Relaxed structures from a DFT study of F on P's site in In4AsP3 (P-43m)

They can include metastable forms and reference structures, such as a clean host or a free molecule. Learned potentials proposed many of the starting structures, and made any amorphous part.

A periodic cell (As6FIn24P17, charge -2), relaxed in r2SCAN+rVV10 with forces of up to 0.21 eV/Å left:
48
Lattice="-5.9341 -5.9341 5.9341 -5.9341 5.9341 5.9341 -5.9341 0 -11.8683" pbc="T T T"
In -7.396 -1.366 -10.283
P -8.737 0.179 -8.739
In -10.231 -1.467 -7.455
In -7.1 1.993 -7.372
In -10.42 4.516 -7.281
P -8.799 -2.979 -5.984
As -11.831 -0.063 -5.877
As -5.911 0.007 -5.936
P -8.962 2.976 -5.873
As -11.749 -5.693 -5.704
In -7.444 -1.46 -4.426
In -4.36 1.44 -4.402
In -10.314 1.462 -4.335
In -10.248 -3.99 -4.091
F -13.083 -3.13 -3.637
P -6.01 2.904 -3.054
P -11.832 2.986 -2.972
P -9.012 -0.171 -2.862
P -14.861 0.026 -2.889
P -2.89 -0.02 -2.895
In -10.666 -2.213 -1.77
In -4.414 -1.529 -1.475
In -7.489 1.431 -1.538
In -13.246 1.483 -1.477
In -10.314 4.431 -1.491
In -7.406 -4.449 -1.446
As -11.723 -0.153 -0.125
P -8.898 -2.996 0.016
As -5.896 0.029 0.043
P -8.861 2.951 0.017
In -7.467 -1.481 1.489
In -13.39 -1.435 1.452
In -10.395 1.486 1.458
In -7.406 4.405 1.535
In -4.35 1.512 1.604
P -5.922 -2.896 2.992
P -14.786 0.012 2.992
P -8.913 0.028 2.982
P -11.862 2.96 2.975
P -5.907 2.993 3.048
In -10.485 -1.524 4.298
In -7.363 -4.407 4.5
In -7.412 1.496 4.492
P -9.061 -2.987 5.787
As -11.804 -0.008 5.98
P -8.839 3.018 6.007
In -7.783 -1.375 7.214
In -10.34 1.565 7.5
